Computed values

Sn6CSe2 (#12)
functional: r2SCAN meta-GGA
formation energy per atom: 0.26 eV per atom

MnCa2O3 (#71)
functional: DD-r2SCANH
largest local magnetic moment (spin contribution): 4.582 Bohr magnetons

K2Pd2CoS4 (Fmmm), spins alternating (001) planes
functional: r2SCAN meta-GGA
remark: doubtful: it includes the strain energy of another functional's geometry
E − E(FM start): -0.56 meV per Co atom

CrScO4 (#141), input cell in Fddd, No. 70
functional: MACE-MPA-0 (machine-learned potential)
ΔE (vs. I41/amd phase): 0.000 meV atom⁻¹